trigonal Mo1 S1 Te1 (P-3m1), antimony dopant on a tellurium site, sublattice concentration 1/8; PW91 (remark: doubtful: it includes the strain energy of another functional's geometry); ΔE<sub>sub</sub>: 0.70 eV
rhombohedral C1 Si3 (R3m), phosphorus dopant on a silicon site (next to 1 C), sublattice concentration 1/21; SevenNet-l3i5 (machine-learned potential); ΔE<sub>sub</sub>: -0.30 eV
rhombohedral magnesium zinc oxide (Mg<sub>2</sub>Zn<sub>5</sub>O<sub>7</sub>) (R3m), aluminum dopant on a zinc site (site 5 of 5), sublattice concentration 1/15; PET-OMat-S (machine-learned potential); ΔE<sub>sub</sub>: -2.69 eV
monoclinic gallium aluminum antimonide (Ga<sub>2</sub>Al<sub>3</sub>Sb<sub>5</sub>) (C2), tin dopant on a gallium site, sublattice concentration 1/6; r2SCAN (remark: doubtful); ΔE<sub>sub</sub>: 1.21 eV
hexagonal Se2 Te2 V1 W1 (P-6m2), antimony dopant on a selenium site, sublattice concentration 1/8; SevenNet-0 (machine-learned potential) (remark: doubtful: it includes the strain energy of another functional's geometry); ΔE<sub>sub</sub>: 1.26 eV
monoclinic beryllium chloride (BeCl<sub>2</sub>) (C2/c), bromine dopant on a chlorine site, sublattice concentration 1/20; r2SCAN+D3(BJ); ΔE<sub>sub</sub>: 0.52 eV
monoclinic Ge2 N8 Si3 Sn1 (Pm), antimony dopant on a germanium site (site 1 of 2), sublattice concentration 1/4; PET-OMat-S (machine-learned potential); ΔE<sub>sub</sub>: 2.93 eV
Ag2Ga2TeSe3 (Fmm2), Mg substituting for Ga, 1 in 8; PBEsol; ΔE<sub>sub</sub>: -0.84 eV
trigonal Mg3 Pb3 S5 Se1 (P3m1), gallium dopant on a lead site (site 3 of 3), sublattice concentration 1/12; vdW-DF2 (remark: doubtful: it includes the strain energy of another functional's geometry); ΔE<sub>sub</sub>: 0.86 eV
Al4Se3S (P3m1), Pb substituting for Al (site 2 of 4), under +3% of biaxial strain in the (0001) plane, 1 in 16; LDA (remark: doubtful: it includes the strain energy of another functional's geometry); ΔE<sub>sub</sub>: 1.78 eV
monoclinic Ge1 N4 Si2 (Cc), carbon dopant on a nitrogen site (site 4 of 4), sublattice concentration 1/16; PBE (remark: doubtful: it includes the strain energy of another functional's geometry); ΔE<sub>sub</sub>: 2.68 eV
monoclinic Al1 As3 Ga5 P3 (Pm), tellurium dopant on an arsenic site (site 2 of 3), sublattice concentration 1/6; LDA (remark: doubtful: it includes the strain energy of another functional's geometry); ΔE<sub>sub</sub>: 1.16 eV